Simulation summary

When Gd3 In1 O6 (No. 148) is calculated with r²SCAN (on a learned potential's structures, which DFT didn't relax again where its forces were small, with any size correction from that potential's own relaxations) (remark: here with no correction for the supercell's size), the activation energy for oxygen migration by the vacancy mechanism along the most favourable path is 0.76 eV.

When orthorhombic lanthanum lutetium oxide is calculated with r²SCAN (on a learned potential's structures, which DFT didn't relax again where its forces were small, with any size correction from that potential's own relaxations), the activation energy for oxygen migration by the vacancy mechanism along the most favourable path is 0.43 eV.

We ran r²SCAN (on a learned potential's structures, which DFT didn't relax again where its forces were small, with any size correction from that potential's own relaxations) on calcite-type gallium borate and found that its activation energy for oxygen migration by the vacancy mechanism along the most favourable path is 1.13 eV.

We ran r²SCAN+U (on a learned potential's structures, which DFT didn't relax again where its forces were small, with any size correction from that potential's own relaxations) on crednerite (CuMnO2) (remark: here with no correction for the supercell's size) and found that its activation energy for oxygen migration by the vacancy mechanism along the most favourable path is 0.87 eV.

When Ba4 Co1 O6 (No. 167) is calculated with r²SCAN (on a learned potential's structures, which DFT didn't relax again where its forces were small, with any size correction from that potential's own relaxations) (remark: here with no correction for the supercell's size), the activation energy for oxygen migration by the vacancy mechanism along the most favourable path is 0.56 eV.

We ran r²SCAN (on a learned potential's structures, which DFT didn't relax again where its forces were small, with any size correction from that potential's own relaxations) on Bi1 Na5 O5 (No. 12) and found that its activation energy for oxygen migration by the vacancy mechanism along the most favourable path is 0.60 eV.

When Ge1 Ni1 O2 (No. 1) is calculated with r²SCAN+U (on a learned potential's structures, which DFT didn't relax again where its forces were small, with any size correction from that potential's own relaxations) (remark: here with no correction for the supercell's size), the activation energy for oxygen migration by the vacancy mechanism along the most favourable path is 1.70 eV.

When Gd5Y3O12 (I212121) is calculated with r²SCAN (on a learned potential's structures, which DFT didn't relax again where its forces were small, with any size correction from that potential's own relaxations) (remark: here with no correction for the supercell's size), the activation energy for oxygen migration by the vacancy mechanism along the most favourable path is 0.91 eV.